First-principles data

crystal & symmetry & case & method & result \\
\hline
monoclinic WNbGe2Si2 & #12 & -0.8% biaxial strain parallel to (001) & PBEsol & V/N 14.5 A^3/atom \\
trigonal TiHf2S6 & #162 & - & rev-vdW-DF2 & calculated Eg^dir 0.988 eV \\
tetragonal NiCoCaGe2 & #119 & - & PBEsol+DMFT & largest screened d-shell local moment in the paramagnetic phase 0.349 μB; max. d-shell μ_inst 1.419 μB; mass enhancement m*/m 1.436 \\
hexagonal CrNa6S4 & #186 & ferromagnetically ordered & HSE06 & max. atomic spin moment ms 3.535 μB \\
orthorhombic CuCoCa2O4 & #71 & ordered, space group Immm, 50% unlike pairs & BEEF-vdW & magnetic moment per atom 0.29 μB per atom \\
CoCu6Al7 & P2/m & +1.5% biaxial strain in the (001) plane & r2SCAN & V/N 12.8 A^3/atom \\
tetragonal BiZnK & #129 & - & r2SCAN & V/N 30.7 A^3/atom \\
monoclinic InTi2BaO6 & #8 & same cell size and shape as BaTi2AlO6 & PBEsol & mean density of states in a window of roughly ±0.2 eV centred on EF 0.306 states/eV per atom; spin polarisation near the Fermi level 52.89 %; max. atomic spin moment ms 0.409 μB \\